First-principles data

2H-SiC (P63mc), (10-10) surface, 10.7 Å film, hydrogen-capped by GGA-PBEsol -> electron affinity (EA) 2.36 eV
Ta2NbV3N6 (P-6) by PET-OMat-S (machine-learned potential) -> Voigt–Reuss–Hill shear modulus 157.1 GPa, Young's modulus E in the Hill approximation 400.6 GPa, single-crystal elastic constant C11 471.2 GPa, single-crystal elastic constant C12 222.5 GPa, single-crystal elastic constant C13 166.8 GPa, single-crystal elastic constant C33 624.4 GPa
ScPO4 (I-4), Zn substituting for Sc, 1/4 substitution by GGA-PBE -> a-axis lattice constant 5.538 Å, unit-cell parameter c 7.974 Å, average distance from the impurity site to the 4 nearest atoms 1.932 Å, change in cell volume per atom -7.686 %
NiBr2, Te substituting for Br in a sheet, 1 in 24 by LDA -> total magnetization of the cell 23 μB, maximum site-projected spin moment 1.305 μB